Simulation summary

Compound  Symmetry  System  Functional  Remark  Total spin moment m_s of the cell [Bohr magnetons]  Maximum site-projected spin moment [Bohr magnetons]
MgNaBO3  #15  Pb_Na, on 1 of 6 sublattice sites  GGA-PBEsol  -  1  0.152
Nb2YLaO8  #5  V_Nb^0 (site 2 of 2), periodic cell with 24 atoms  GGA-PBE  -  1  0.345
PbTiBa2O6  #225  N_O, with 16.7% nitrogen  r²SCAN  -  1  0.325
SnZrBa2O6  #225  Nb_Zr, on 1 of 4 sublattice sites  GGA-PBE  doubtful: the moment doesn't fit the electron count, so bands are partly filled on this k-mesh  0.783  0.554
BiSb3Se2Te4  #8  Pb_Sb (site 3 of 3), on 1 of 9 sublattice sites  GGA-PBE  doubtful  0.254  0.014
cubic disodium molybdate  -  Nb_Mo, on 1 of 4 sublattice sites  r²SCAN  -  1  0.200
ordered Hf0.5Zr0.5GeO4  #82  Bi_Ge (site 2 of 2), on 1 of 4 sublattice sites  GGA-PBEsol  doubtful: the moment doesn't fit the electron count, so bands are partly filled on this k-mesh  0.815  0.132
ordered W0.5Mo0.5SSe  #187  Sb_W, on 1 of 4 sublattice sites  HSE06  doubtful  0.500  0.091
tungstic oxide (WO3)  #129  W_i^0, periodic cell with 32 atoms  GGA-PBE  doubtful: the moment doesn't fit the electron count, so bands are partly filled on this k-mesh  2.819  1.810
ordered MoS1.75Se0.25  #156  As_S (site 3 of 7), with 14.3% arsenic  r2SCAN+D3(BJ)  doubtful  0.420  0.254
hafnium dioxide (HfO2)  #61  V_Hf^0, periodic cell with 24 atoms  GGA-PBE  -  4.001  0.555
cadmium metastannate (CdSnO3)  #155  V_Sn^0, periodic cell with 30 atoms  BLYP  -  3.999  0.447